Calculated properties

formula  symmetry  case  method  remark  result
SrSiF₆  R-3  in the SrGeF₆ lattice  hybrid DFT (HSE06)  doubtful  conduction-band effective mass 0.62 mₑ
FeZn₆  Fm-3m  (111)-plane biaxial strain: +3%  DFT-LDA  -  magnetic moment 0.1 μ_B/atom
Ba₂Mg₃Sb₂O₂  I4/mmm  -  evGW@r²SCAN  -  computed min. direct gap 2.073 eV
Ni₄Pt₄Cu  I4/mmm  (110)-plane biaxial strain: +1.5%  MACE-MPA-0 (machine-learned potential)  -  strain energy 3.578 meV/atom; mean in-plane normal stress in the tension-positive convention 2.723 GPa
C₆Cl₄S₄  P2₁/c  -  DFT-LDA  doubtful  conduction-band effective mass 1.86 mₑ
SnTe₂  P-3m1  -  DFT (r2SCAN)  -  computed bandgap energy 0.0 eV
PdNb2Se6  -  sheet, on the lattice of PdNb2S6  r²SCAN+rVV10  -  density of states within about 0.2 eV of the Fermi energy 0.196 states/eV per atom
Ga₆PAs₅  R3  -  SCAN  -  computed bandgap energy 1.0 eV
AgTlMnTe₂  F222  at a pressure of 1.5 GPa  DFT (PBEsol)  -  largest on-site spin moment 3.857 μB
MoFe₃  Cmcm  -  DFT (PBEsol)  -  V/N 12 Å^3/atom
MnAl6Ge2  P-62m  -  hybrid DFT (HSE06)  without LO-TO splitting  ω_max(Γ) 332 cm⁻¹
PtCoGa  C2/m  -  DFT (PBEsol)  -  aggregate compressional wave velocity VP 4.673 km/s; transverse acoustic velocity vT in polycrystalline form 2.258 km/s; elastic Debye temperature θD 320.7 K
Fe₂Co₃Ge  P-3m1  -  DFT-LDA  -  magnetic moment 1.6 μ_B/atom
NaAg2TlSe2  P-3m1  -  DFT (PBEsol)  -  min. optical phonon freq. at Γ (imag. as negative) 39.20 cm⁻¹
Ni₈CuAu₃  P-6m2  at a pressure of 1.5 GPa  EAM (force field)  -  V/N 13 Å^3/atom
SnNi₃S₄  P-43m  -  DFT (PBEsol)  -  V/N 16 Å^3/atom
PbS₂  P4/nmm  -  DFT (r2SCAN)  without LO-TO splitting  ω_max(Γ) 208 cm⁻¹
Ti₆RhPd  Pm-3  -  DFT (PBEsol)  -  a-axis length 4.976 Å; density ρ 6.690 g/cm^3; mean nearest-neighbour (NN) spacing 2.553 Å
GdCoSn2  Cmmm  on the lattice of GdCoGa2  DFT (PBEsol)  -  magnetic moment 1.8 μ_B/atom
pyrite-type IrO₂  -  (001)-plane biaxial strain: +1.5%  DFT (r2SCAN)  -  density of states within about 0.4 eV of the Fermi energy 0.630 states/eV per atom; strain energy 6.765 meV/atom; mean in-plane normal stress in the tension-positive convention 7.491 GPa
Ta₈Sn  I4/mmm  -  DFT (PBEsol)  -  V/N 18 Å^3/atom
CaTl₂MoWO₈  R3m  -  r²SCAN50  -  computed min. direct gap 7.155 eV
Ti₂Nb₃Ni₅  P4/mmm  -  DFT (r2SCAN)  -  bulk modulus K 191 GPa
PuGa  R-3m  -  DFT (PBEsol)  not the ground state  formation energy from the elements -0.3 eV/atom